Computed values

According to r2SCAN meta-GGA, copper on the silicon sublattice at the Si core of a basal 30° Shockley partial in carborundum (P63mc, #186) (4H polytype, Burgers vector 1/3⟨1-100⟩, line along ⟨11-20⟩, glide plane (0001), core structure: glide set, with its core atoms paired along the line, one defect per 12.3 Å of line) has a distance from Cu to its nearest atom (at the core, charge 0) of 1.89 Å, a Löwdin charge of Cu (at the core, charge 0) of 0.98 e, a Hirshfeld moment of Cu (at the core, charge 0) of 0.34 μB, a distance of its best site from the core's centre (charge 0) of 0.3 Å and an excess Voronoi volume of its best site in the clean core (charge 0) of 11.6 %.
According to DD-RSH-CAM, the Mg interstitial (Mg_i) in Al7BN8 (Cm, #8) (ordered alloy) (remark: a lower state may be missing; the guest may have taken a host atom's site; the carriers may be the host's own; a charge may not be stable; this method missed its lab check) has a transition level above valence band (+2/+1) of 3.58 eV, a transition level below conduction band (+2/+1) of 2.34 eV, a transition level above valence band (+1/0) of 3.63 eV and a transition level below conduction band (+1/0) of 2.28 eV.
At the RPBE-D3//r2SCAN+rVV10 level, PCl3 on clean α-Al2O3(0001) (non-dissociative adsorption, θ = 0.73 nm⁻²) (remark: not checked against measurements; at best metastable, as a reacted form is lower in r2SCAN+rVV10) shows an adsorption energy (negative if bound) of -0.75 eV.
According to scalar-relativistic r2SCAN, an isolated neutral Zr–Re atom pair (most stable electronic state found within the spin-unrestricted approach) has an expectation value of S² (1.4 Å apart) of 0.75, an expectation value of S² (1.5 Å apart) of 0.75, an expectation value of S² (1.6 Å apart) of 0.76, an expectation value of S² (1.8 Å apart) of 0.76 and an expectation value of S² (2 Å apart) of 0.93.
At the r2SCAN on r2SCAN+rVV10 geometries level, an O atom (bonded to C, and to Ti of the surface) of intact adsorbed butanal on bare TiN(100) (coverage 0.86 per nm²) shows a Bader charge of O (ground state) of -1.10 e, a Bader charge of O (with the core hole, counting its charge) of -0.71 e and an adsorbate's gain of Bader electrons with the core hole (which overstates the charge transfer) of 0.62.
According to PBEsol ΔSCF on r2SCAN+rVV10 geometries, a Cl atom (in Cl3Mo; bonded to Mo, and to Ru of the surface; Cl-Mo 2.36 Å, Cl-surface Ru 2.57 Å) of the adsorbed product of the step MoCl4* → MoCl3* + Cl* (earlier: MoCl5 dissociates at its bond to Cl) on bare Ru(0001) (coverage 0.99 per nm²) (remark: not checked against measurements; the product may have lower forms) has a core-level Cl 2p3/2 binding-energy shift (relative to Cl bonded to H in gaseous HCl, after adding the adsorbate-free surface's work function) of -3.39 eV.
According to r2SCAN-D4//ωB97X-D3(BJ), the gas-phase dissociative electron attachment e⁻ + AlHMeCl → AlMeCl + H⁻ (remark: not checked against measurements) has a thermochemical threshold energy at 0 K of 2.72 eV.
At the DFT (PBEsol) level, the band of the wag of NH2 bonded to Hf and Si (one mode per cell) at the reacting site after the step N-H* + Hf(NMe2)4 → N-Hf(NMe2)3* + HNMe2 on β-Si3N4(0001) with surface densities of 6.0 nm⁻² for NH2 and 6.0 nm⁻² for NH (1.5 nm² surface cell) (remark: such values missed their lab check in r2SCAN+rVV10; the product may have lower forms) shows a harmonic wavenumber of 801 cm-1.
At the optB88-vdW//rev-vdW-DF2 level, the dissociation of adsorbed CH3C(CH)OH into adsorbed CH3C(CH)O and H on Cu(111) (remark: not checked against measurements) shows a reaction energy (each species adsorbed separately) of -0.12 eV.
At the HSE06 on r2SCAN geometries level, an H atom (neighbours Zn at 1.63 Å (which has 3 O), Zn at 1.74 Å (3 O); nearest O at 2.91 and 2.92 Å; H at 2.21 Å) at an O vacancy holding two H (charge +1; as two H on metals; the missing O was bonded to 1 Ga and 3 Zn; nearest metals Zn at 1.8 Å, Zn at 1.9 Å, Zn at 2.6 Å, Ga at 3.1 Å and In at 3.4 Å) in amorphous InGaZnO4 (remark: a learned potential made the glass; the structure isn't a minimum in HSE06; this form is never the stable one in HSE06) shows a net s spin on the atom (in its PAW sphere) of 0.028 electrons.
According to HISS, a terminal O with a dangling bond, attached to one Si, near the interface of SiO2 on Si(001) in model 2 (3.4 Å into the amorphous SiO2 from interface 2, total charge 0, reaction: O-H + H′2 → O-H′ + HH′) (remark: one path at one site in one model; the same calculation in HSE06 missed its lab check) has a forward barrier of 2.80 eV, a reverse barrier of 2.82 eV and a reaction energy (final less initial state) of -0.02 eV.
According to r2SCAN meta-GGA, an Ag vacancy at the (111) unstable stacking fault along the 1/6[11-2] slip path in metallic silver (Fm-3m, #225) has a relaxation volume (far from the fault) of -5.5 Å³.
According to r2SCAN with HSE06 band edges, B replacing Ba (B_Ba) in tetragonal barium metatitanate (Δμi = 0 for all elements, relative to the elemental phases) (remark: the perfect host is probably unstable at 0 K; not checked against measurements) has a formation energy with Fermi level in mid gap of 2.77 eV and a most stable charge with Fermi level in mid gap of 1 e.
At the HSE06 ΔSCF on r2SCAN geometries level, an O atom (of a hydroxyl; neighbours In at 2.15 Å (which has 6 O), In at 2.19 Å (5 O); H at 0.972 Å; 0.97 Å from the defect) at interstitial H (charge -1; as a hydroxyl; nearest metals In at 2.6 Å, In at 2.6 Å, In at 3.2 Å, Ga at 3.2 Å and In at 3.3 Å) in amorphous In-Ga mixed oxide with a molar In-to-Ga ratio of 3:1 (remark: a learned potential made the glass; it may ionize in a larger cell; metals trap two of the electrons, and in HSE06 such forms are almost never as stable as charge +1; without the cell's charged background, about 0.2 eV higher per unit of positive charge) shows a core-level O 1s binding-energy shift (relative to its element's mean in the defect-free film) of 0.88 eV.
According to transition-state theory with Eckart tunneling on ωB97M-V//ωB97X-D3(BJ), the gas-phase reaction MoCl5 + cyclo[OSiH2OSiH2OSiH2] → Mo(OSiH2OSiH2OSiH2Cl)Cl4 (second reactant: a molecular model of a siloxane ring of three Si; surface modeled: silica) (remark: not checked against measurements) has a log10 of the reaction probability per collision (100 °C, high-pressure limit) of -13.1, a log10 of the reaction probability per collision (200 °C, high-pressure limit) of -11.6, a log10 of the reaction probability per collision (300 °C, high-pressure limit) of -10.6 and a log10 of the reaction probability per collision (400 °C, high-pressure limit) of -9.9.
At the r2SCAN-D4//ωB97X-D3(BJ) level, gaseous MnMe(CO)2 (name: dicarbonyl(methyl)manganese) (remark: not checked against measurements) shows a vertical ionization energy of 7.19 eV, an adiabatic ionization energy of 6.94 eV, a vertical electron affinity of 1.20 eV, an adiabatic electron affinity of 1.64 eV and an anion vertical detachment energy of 2.02 eV.
According to r2SCAN-D4//ωB97X-D3(BJ), the gas-phase dissociative ionization e⁻ + Hf(OMe)4(NCMe) → Hf(OMe)4 + MeCN⁺ + 2 e⁻ (NCMe: acetonitrile) (remark: not checked against measurements) has a thermochemical threshold energy at 0 K of 12.00 eV.
At the scalar-relativistic LDA level, an isolated neutral Y–Cd atom pair (lowest-lying state found, measured from the free-atom dissociation limit) (remark: not checked against measurements) shows an interaction energy (0.3 Å apart) of 11011.3 eV, an interaction energy (0.35 Å apart) of 7540.6 eV, an interaction energy (0.4 Å apart) of 5266.5 eV, an interaction energy (0.45 Å apart) of 3717.0 eV, an interaction energy (0.5 Å apart) of 2710.3 eV and an interaction energy (0.6 Å apart) of 1553.2 eV.
At the RPBE//rev-vdW-DF2 level, the reaction CH3C(O)O* → CH2C(O)O* + H* on Mo(110) shows an activation barrier from the adsorbed reactant of 0.81 eV.
At the HSE06 hybrid DFT level, the N interstitial (N_i) in hafnium zirconate (Pc, #7) (polar orthorhombic phase, Hf and Zr in alternate (001) planes, charge -2, spin 1/2, about C1 symmetry, nucleus: N with 1 O at 2.05 Å, 2 Zr at 2.11 to 2.27 Å and 2 Hf at 2.11 to 2.46 Å, part of the defect and with the most spin) (remark: this charge is never the stable one) shows an isotropic ¹⁴N hyperfine coupling a of 19.6 MHz, an axial ¹⁴N hyperfine coupling b (A∥ = a + 2b) of 31.5 MHz, a quadrupole coupling eQVzz/h of ¹⁴N of 4.70 MHz, a field-gradient asymmetry η of 0.12, a net spin on the atom (in its Voronoi cell) of 0.646 electrons and a net s spin on the atom (in its PAW sphere) of 0.015 electrons.
At the RPBE//rev-vdW-DF2 level, the reaction SiH2Cl2* → SiH2Cl* + Cl* on Si-terminated C54-TiSi2(111) precovered with 3.7 N(CH3)2 per nm² (1.36 nm² cell) (remark: an adsorbed state may be short-lived; it may split as it lands; the layer rearranges into a higher form than its reference, and a lower one may exist; the reactant is unbound in this method, so this means little) shows an activation barrier from the adsorbed reactant of 1.81 eV.
According to LAK on r2SCAN geometries, a Ga atom (neighbours O at 1.85, 1.85 and 1.86 Å; nearest metal Zn at 3.06 Å; 1.83 Å from the defect) with the most spin in its sphere at an O vacancy (charge +1; the missing O was bonded to 1 In, 2 Ga and 1 Zn; nearest metals Ga at 1.8 Å, In at 2.4 Å, Ga at 2.4 Å, Zn at 2.4 Å and Ga at 3.5 Å) in amorphous In-Ga-Zn oxide (In:Ga:Zn = 1:2:1) (remark: not checked against measurements; a learned potential made the glass; the isotropic part lacks core polarization; this form is never the stable one in HSE06) has an isotropic ⁶⁹Ga hyperfine coupling of 2160 MHz, a principal ⁶⁹Ga hyperfine value (smallest in size) of 2084 MHz, a principal ⁶⁹Ga hyperfine value (middle in size) of 2085 MHz and a principal ⁶⁹Ga hyperfine value (largest in size) of 2311 MHz.
According to r2SCAN+rVV10//rev-vdW-DF2, the CH2NH* fragmentation step giving CH2* + NH* on an Co(0001) slab (remark: not checked against measurements) has a reaction energy (each species adsorbed separately) of -0.11 eV.
At the DD-r2SCAN level, Ge replacing Y (Ge_Y) in cubic yttrium sesquioxide (lowest-energy structure taken separately for each charge) (remark: not checked against measurements) shows a relaxation volume (charge -1, Fermi level at the valence band top) of 5.9 Å³, a relaxation volume (charge -1, Fermi level at the conduction band bottom) of 1.2 Å³, a slope of the formation energy with tensile biaxial strain in the (001) plane (charge -1, Fermi level at the valence band top, minimum over orientations) of -82 meV/%, a slope of the formation energy with tensile biaxial strain in the (001) plane (charge -1, Fermi level at the valence band top, maximum over orientations) of -22 meV/%, a slope of the formation energy with tensile strain under uniaxial stress along [110] (charge -1, Fermi level at the valence band top, minimum over orientations) of -42 meV/% and a slope of the formation energy with tensile strain under uniaxial stress along [110] (charge -1, Fermi level at the valence band top, maximum over orientations) of 14 meV/%.